Calculated properties

## unsupported (111) nanosheet comprising 5 cationic layers of orthorhombic Pca21-ZrO2, polar axis: c, cell: 1x2 (92 Å²), positive face: F⁻ added, negative face: F replaces O, 1 of each per cell
r²SCAN+rVV10 results
remark: not checked against measurements
bulk energy of the parent phase with respect to monoclinic P21/c bulk: 34.8 meV per cation
vacuum level (VL) offset of the +P face with respect to the −P face: -0.53 eV
ionisation potential shift relative to the clean slab (measured from the bulk valence band maximum, averaged over the two faces): -0.02 eV

## a free-standing (111) film of 5 cation layers cut from rhombohedral (R3) HfO2, indexed on a 5.1 × 5.1 × 5.1 Å cell, 1×2 cell, with 1 × (O²⁻ added on the positive face and O²⁻ taken off on the negative face) per 88 Å² cell, faces named by its polarization as cut
PBEsol on r²SCAN+rVV10 geometries results
remark: not checked against measurements
bulk energy of the parent phase with respect to monoclinic P21/c bulk: 192.5 meV per cation

## unsupported (001) nanosheet comprising 6 cationic layers of orthorhombic Pca21-Hf0.5Zr0.5O2, polar axis c, Hf and Zr in alternate planes, with 1 × (O replaced by NH) on each face per 26 Å² cell, faces named by its polarization as cut
r²SCAN+rVV10 results
remark: not checked against measurements
bulk energy of the parent phase with respect to monoclinic P21/c bulk: 39.3 meV per cation